Simulation summary

Compound; System; Method; Remark; Result
an antiparallel bilayer of SnSe2 in AbC AcB stacking; at +4% biaxial strain, sites lettered from the bottom, anions in capitals; rev-vdW-DF2; "not checked against measurements; sensitive to the choice of valence shells"; perpendicular distance between facing atomic planes of neighbouring layers 2.675 Å
antiparallel bilayer HfSe2 with AbC AcB stacking; under a normal load of 8 GPa, stacking sequence read from the bottom, uppercase = anion; LDA; not checked against measurements; "perpendicular distance between facing atomic planes of neighbouring layers 2.503 Å; potential step ΔV (upper minus lower vacuum) 125.2 mV; rigid-layer shear mode frequency 24.8 cm⁻¹; interlayer breathing mode frequency in the rigid-layer approximation 59.1 cm⁻¹; average electrostatic potential at the top-layer atoms relative to the bottom-layer atoms 91.2 mV"
antiparallel bilayer SnS2 with AbC AcB stacking; biaxial strain ε = -4%, site order: bottom to top, uppercase = anion; r2SCAN+rVV10; not checked against measurements; "perpendicular distance between facing atomic planes of neighbouring layers 3.134 Å; potential step ΔV (upper minus lower vacuum) -2.2 mV; rigid-layer shear mode frequency 16.9 cm⁻¹; interlayer breathing mode frequency in the rigid-layer approximation 31.6 cm⁻¹; average electrostatic potential at the top-layer atoms relative to the bottom-layer atoms -1.1 mV; net number of electrons transferred per unit area from the lower layer to the upper layer 0.06 ×10¹² cm⁻²"
monolayer SnS2 on monolayer GaSe in antiparallel AbbA BaC stacking; site order bottom to top, uppercase = anion, coherently strained layers; optB86b-vdW; "not checked against measurements; sensitive to the choice of valence shells"; perpendicular distance between facing atomic planes of neighbouring layers 3.095 Å
a parallel bilayer of WS2 in AbA BcB stacking; at +2% biaxial strain, sites lettered from the bottom, anions in capitals; rev-vdW-DF2; "not checked against measurements; sensitive to the choice of valence shells"; perpendicular distance between facing atomic planes of neighbouring layers 3.027 Å
parallel-stacked BN bilayer with the top-layer anions directly above the bottom-layer cations; biaxial strain ε = -1%, site order: bottom to top, uppercase = anion; LDA; not checked against measurements; "perpendicular distance between facing atomic planes of neighbouring layers 3.224 Å; potential step ΔV (upper minus lower vacuum) 143.2 mV; rigid-layer shear mode frequency 36.7 cm⁻¹; interlayer breathing mode frequency in the rigid-layer approximation 81.8 cm⁻¹; average electrostatic potential at the top-layer atoms relative to the bottom-layer atoms 139.3 mV"
bilayer of MoSSe (S-Mo-Se from the bottom) in AbA BaB stacking; sites labeled bottom to top, uppercase for anions and lowercase for cations; optB86b-vdW; "not checked against measurements; sensitive to the choice of valence shells"; perpendicular distance between facing atomic planes of neighbouring layers 3.114 Å
antiparallel SnSe2/ZrSe2 heterobilayer with AbC AcB stacking (SnSe2 on top); site order bottom to top, uppercase = anion, coherently strained layers; LDA; not checked against measurements; "perpendicular distance between facing atomic planes of neighbouring layers 2.821 Å; potential step ΔV (upper minus lower vacuum) 109.8 mV; rigid-layer shear mode frequency 17.5 cm⁻¹; interlayer breathing mode frequency in the rigid-layer approximation 34.3 cm⁻¹"
bilayer of α-In2Se3-type Ga2S3 (fourfold side down) on α-In2Se3-type Ga2S3 (fourfold side up) in AcBbA BaAcB stacking; sites labeled bottom to top, uppercase for anions and lowercase for cations; optB86b-vdW; "not checked against measurements; sensitive to the choice of valence shells"; perpendicular distance between facing atomic planes of neighbouring layers 3.176 Å
bilayer of WSSe (S-W-Se from the bottom) on MoSSe (Se-Mo-S from the bottom) in AbA BaB stacking; site order bottom to top, uppercase = anion, coherently strained layers; r2SCAN+rVV10; not checked against measurements; "perpendicular distance between facing atomic planes of neighbouring layers 3.116 Å; potential step ΔV (upper minus lower vacuum) 9.3 mV; rigid-layer shear mode frequency 16.7 cm⁻¹; interlayer breathing mode frequency in the rigid-layer approximation 31.0 cm⁻¹; net number of electrons transferred per unit area from the lower layer to the upper layer -1.01 ×10¹² cm⁻²"
antiparallel bilayer of H-WTe2 on H-MoTe2 in AbA BaB stacking; site order bottom to top, uppercase = anion, coherently strained layers; optB86b-vdW; "not checked against measurements; sensitive to the choice of valence shells"; perpendicular distance between facing atomic planes of neighbouring layers 3.407 Å
parallel bilayer of GaSe-type AlTe on InSe in AbbA BccB stacking; site order bottom to top, uppercase = anion, coherently strained layers; r2SCAN+rVV10; not checked against measurements; "perpendicular distance between facing atomic planes of neighbouring layers 3.351 Å; potential step ΔV (upper minus lower vacuum) 98.3 mV; rigid-layer shear mode frequency 12.8 cm⁻¹; interlayer breathing mode frequency in the rigid-layer approximation 23.3 cm⁻¹; net number of electrons transferred per unit area from the lower layer to the upper layer -2.25 ×10¹² cm⁻²"
antiparallel bilayer HfS2 with AbC AcB stacking; biaxial strain ε = +4%, site order: bottom to top, uppercase = anion; rev-vdW-DF2; "not checked against measurements; sensitive to the choice of valence shells"; perpendicular distance between facing atomic planes of neighbouring layers 3.026 Å
a parallel bilayer of PtS2 on GaS in AbbA BcA stacking; sites lettered from the bottom, anions in capitals, strained to a common lattice; optB86b-vdW; "not checked against measurements; sensitive to the choice of valence shells"; perpendicular distance between facing atomic planes of neighbouring layers 2.969 Å
polar AbA BcB configuration of parallel bilayer WSe2; biaxial strain ε = -1%, site order: bottom to top, uppercase = anion; LDA; not checked against measurements; "perpendicular distance between facing atomic planes of neighbouring layers 3.098 Å; potential step ΔV (upper minus lower vacuum) -61.5 mV; rigid-layer shear mode frequency 16.2 cm⁻¹; interlayer breathing mode frequency in the rigid-layer approximation 25.2 cm⁻¹; VB splitting at K (top two bands) 72 meV; average electrostatic potential at the top-layer atoms relative to the bottom-layer atoms -58.2 mV"
R-type (AbA BcB) heterobilayer of WSSe atop MoSe2 (S-W-Se with S at the interface); site order bottom to top, uppercase = anion, coherently strained layers; optB86b-vdW; "not checked against measurements; sensitive to the choice of valence shells"; perpendicular distance between facing atomic planes of neighbouring layers 3.084 Å
α-In2Se3/α-In2Se3 bilayer (top layer fourfold side up, bottom layer fourfold side down, stacking AbBcA BaCcB); under a normal load of 0.5 GPa, stacking sequence read from the bottom, uppercase = anion; rev-vdW-DF2; "not checked against measurements; a layer's own planes slip at some shifts, so it may keep its form only by symmetry; sensitive to the choice of valence shells"; perpendicular distance between facing atomic planes of neighbouring layers 2.830 Å
polar AbA BcB configuration of parallel bilayer MoS2; under a normal load of 4 GPa, stacking sequence read from the bottom, uppercase = anion; rev-vdW-DF2; "not checked against measurements; sensitive to the choice of valence shells"; perpendicular distance between facing atomic planes of neighbouring layers 2.698 Å
a bilayer of WSSe (Se-W-S from the bottom) on WSSe (S-W-Se from the bottom) in AbA BcB stacking; sites lettered from the bottom, anions in capitals; LDA; not checked against measurements; "perpendicular distance between facing atomic planes of neighbouring layers 3.136 Å; potential step ΔV (upper minus lower vacuum) -49.1 mV; rigid-layer shear mode frequency 16.7 cm⁻¹; interlayer breathing mode frequency in the rigid-layer approximation 26.4 cm⁻¹; VB splitting at K (top two bands) 64 meV; average electrostatic potential at the top-layer atoms relative to the bottom-layer atoms -46.0 mV"
bilayer of PtSSe (S-Pt-Se from the bottom) on H-MoTe2 in AbA BcA stacking; site order bottom to top, uppercase = anion, coherently strained layers; r2SCAN+rVV10; not checked against measurements; "perpendicular distance between facing atomic planes of neighbouring layers 3.096 Å; potential step ΔV (upper minus lower vacuum) 276.2 mV; rigid-layer shear mode frequency 18.9 cm⁻¹; interlayer breathing mode frequency in the rigid-layer approximation 26.0 cm⁻¹; net number of electrons transferred per unit area from the lower layer to the upper layer 14.66 ×10¹² cm⁻²"
antiparallel bilayer of GaS on H-MoTe2 in AbA BaaB stacking; site order bottom to top, uppercase = anion, coherently strained layers; r2SCAN+rVV10; not checked against measurements; "perpendicular distance between facing atomic planes of neighbouring layers 3.416 Å; potential step ΔV (upper minus lower vacuum) 26.6 mV; rigid-layer shear mode frequency 15.1 cm⁻¹; interlayer breathing mode frequency in the rigid-layer approximation 27.3 cm⁻¹; net number of electrons transferred per unit area from the lower layer to the upper layer -0.15 ×10¹² cm⁻²"